formula & space group & theory & result \\
\hline
germanium monosulfide & P63mc & r2SCAN+rVV10 & highest phonon frequency ω_max 380 cm-1; highest zone-centre LO frequency 380 cm-1; average phonon frequency 186 cm-1; ΘD from the first moment of the phonon DOS 357 K; largest frequency gap in the phonon band structure 98 cm-1; zero-point energy correction 34.6 meV atom⁻¹ \\
TiRbBr3 & P-1 & r2SCAN+U+rVV10 & highest phonon frequency ω_max 257 cm-1; average phonon frequency 109 cm-1; ΘD from the first moment of the phonon DOS 208 K; largest frequency gap in the phonon band structure 31 cm-1; zero-point energy correction 20.2 meV atom⁻¹; cv at 298 K 0.324 J g⁻¹ K⁻¹ \\